| crystal | symmetry | case | functional | remark | result |
|---|---|---|---|---|---|
| Si$_{36}$O$_{75}$H$_6$ model of amorphous SiO$_2$ with a 1:6 OH-to-Si ratio | - | reaction Si-O + H2 → Si-H + H-O of one molecule with one Si-O bond, at one 1.63 Å bond picked for a low product, with the attacked Si bonded to 4 O, and the leaving O to 2 Si at an angle of 125° to the bond, in the product | r2SCAN+rVV10 | the glass is a bond-switching model | d(Si–O) between the attacked and leaving atoms 4.37 Å; Si(attacked)–H(attacking, from the molecule) distance 1.46 Å; distance between the molecule's attacking and transferred hydrogen atoms 3.46 Å; d(O_leaving–H_transferred) 0.97 Å |
| amorphous In-Zn oxide (In:Zn = 1:1) | - | O atom (bonded to 4 In; 3.85 Å from the defect) at interstitial H (charge -1; as H on metal; nearest metals In at 1.7 Å, In at 1.9 Å, In at 2.7 Å, In at 2.8 Å and In at 3.4 Å) | r2SCAN | not checked against measurements; a learned potential made the glass; usually not the lowest form at this charge; without the cell's charged background, about 0.2 eV higher per unit of positive charge; with the core hole its sign may differ | initial-state O 1s core-level binding energy shift relative to the O average in the defect-free film 0.13 eV; initial-state O 1s core-level binding energy shift relative to the same atom in the defect-free structure 0.16 eV |
| Si–O bond cleavage in Si(OH)$_2$F-OSi(OH)$_3$ (a cluster model of SiO$_2$) by H$_3$PO$_4$ in aqueous solution | - | 3 extra explicit H2O, [etchant] = 1 M, associative pathway | B3LYP-D4/C-PCM | this method missed its lab check | ΔG(lower → upper point) at T = 25 °C using the barrier-determining pair from ωB97M-V 43.7 kJ/mol |
| cyclic CCCHCHCHCH adsorbed on Al-terminated Al$_3$Ti(110) | - | - | rev-vdW-DF2 | - | minimum adsorbate–surface C–Al distance 1.98 Å; max. C-C bond length (adsorbate) 1.43 Å |
| BH2OC(CF3)(CHC(CF3)(O)) adsorbed on Ir(211) | - | - | rev-vdW-DF2 | this method missed its lab check; a bond is so stretched that an adsorbate may be little more than its pieces; some starts fell apart, so it may be short-lived | ΔE$_{ads}$ (negative for stable adsorption) -2.74 eV; formation energy referenced to gas-phase BH$_3$, H$_2$O, CH$_4$, HF and H$_2$ 5.44 eV |
| pristine TiN(100) | - | F atom (bonded to C, and to Ti of the surface; one of 2 alike) of intact adsorbed hexafluorobutadiene, adsorption density 0.86 nm⁻² | RPBE ΔSCF on r2SCAN+rVV10 geometries | its lab check passed, but had no case like this; partly dissociated, with a bond stretched by over 18%; at best metastable, as a reacted form is lower | F 1s core-level binding energy (CLBE, Fermi-level reference, aligned to one measured peak) 685.35 eV |
| AlN(10$\bar{1}$0) passivated with one NH$_2$ group on every outermost Al and one H atom on every outermost N | - | band of the antisymmetric C-H stretch of CH3 bonded to N (the higher in wavenumber of 2 such; 3 modes per cell) at the reacting site after the step N-H* + Hf(NMe2)4 → N-Hf(NMe2)3* + HNMe2, cell area 0.9 nm² | r2SCAN+rVV10 | the product may have lower forms | average interatomic distance in the bonds that stretch 1.097 Å |
| PBr$_2$ + H⁺ + 2e⁻ channel in the electron ionization of gas-phase PHBr$_2$ | - | - | CCSD(T)//ωB97X-D3(BJ) | not checked against measurements | thermochemical threshold E$_{th}$(0 K) 16.66 eV |
| product complex of the gas-phase reaction Ru(C6H6)(chd) + Si(O)(OSiH3)3 → Ru(cyclo[CH2CHCHCHCHCH])(C6H6) + Si(OH)(OSiH3)3 | - | doublet; second reactant: a molecular model of a non-bridging oxygen, which is an Si-O radical; surface modeled: silica; chd: 1,3-cyclohexadiene | ωB97M-V//ωB97X-D3(BJ) | not checked against measurements | H$_{rel}$ (298 K, separated reactants as zero) -201.7 kJ/mol |
| dinickel silicide (Ni$_2$Si) | #62 | nickel vacancy defect ($\mathrm{Vac_{Ni}}$), Ni 4c site with nearest-neighbor Si at 2.32 Å | PBEsol + defect scattering theory | not checked against measurements | orientationally averaged specific residual resistivity (dilute limit) 9.91 μΩ cm per at.% |
| vacuum-separated Hf$_{0.5}$Zr$_{0.5}$O$_2$ (101) slab containing 8 cation planes and constructed from the non-centrosymmetric orthorhombic structure (space group Pca2_1) | - | [001] polar axis, Hf and Zr on alternating atomic planes, H$_2$O adsorbed on both surfaces at 5 per 37 Å² each | r2SCAN on r2SCAN+rVV10 geometries | not checked against measurements; includes the effect of the field from its faces' net charge | surface excess energy per unit area relative to the parent crystal and gaseous H$_2$O at 0 K, averaged over both sides -0.643 J/m^2; formation energy relative to monoclinic P21/c bulk and gas-phase H$_2$O at 0 K -129.9 meV per cation |
| intermediate in the aqueous cleavage of the Si-C bond of Si(CH2SiH3)2(OH)-CH2SiH3 (a cluster model of SiC or SiCO) by HF2⁻ | - | 3 further explicit waters, etchant at 1 mol/L, associative path; at this point: adduct | ωB97M-V/SMD//B3LYP-D4 | - | Si-C Wiberg bond order (bond to the leaving group) 0.80; partial charge on the central Si from IAO population analysis 1.54 e; partial charge on the leaving carbon from intrinsic atomic orbital analysis -1.07 e; Si-F Wiberg bond order (new bond) 0.33 |
| decomposition of adsorbed Sc(cyclo[CCHCHCHCH]) to an adsorbed scandium atom and adsorbed cyclo[CCHCHCHCH] on the Al$_3$Sc(111) surface terminated by both aluminum and scandium | - | - | rev-vdW-DF2 | this method puts whole depositions too far uphill | ΔE$_r$ (each adsorbed species calculated separately) 1.20 eV |
| clean (111) surface of copper | - | intact adsorbed GeH2, adsorption density 1.14 nm⁻² | r2SCAN on r2SCAN+rVV10 geometries | at best metastable, as a reacted form is lower | work function after adsorption 4.81 eV |
| amorphous In-Zn-O with In:Zn = 2:1 | - | In atom (neighbours O at 2.08, 2.09, 2.14, 2.18 and 2.19 Å; nearest metal Zn at 3.07 Å; 4.25 Å from the defect) at interstitial H (charge 0; as H on metal; nearest metals Zn at 1.7 Å, In at 2.3 Å, Zn at 2.4 Å, Zn at 2.6 Å and In at 3.2 Å) | r2SCAN | a learned potential made the glass; the structure isn't a minimum in HSE06; this form is never the stable one in HSE06 | s-projected atomic spin population (PAW sphere) -0.002 electrons; p-orbital spin population in the atom's PAW sphere -0.001 electrons; d-orbital spin population in the atom's PAW sphere 0.001 electrons |
| proton bound to O at the 180° domain wall on (11-20) in R3c LiTaO3 | - | Y-wall, charge state +1, defect site (0.625, 0.875, 0.25) in rhombohedral coordinates of the non-polar reference structure, 81 Å² wall area per defect | PBEsol on r2SCAN+rVV10 geometries | not checked against measurements; the defect changes its form as the wall passes; uncorrected for its images' field, which can attract the wall | E$_a$ for the wall step through the defect, easier direction 0.088 eV; harder-direction activation barrier for a domain-wall step across the defect 0.111 eV; largest overall uphill energy for the domain wall to get past the defect, easier of the two directions 0.576 eV; E$_a$ for domain-wall motion past the defect (overall, hard direction) 0.601 eV |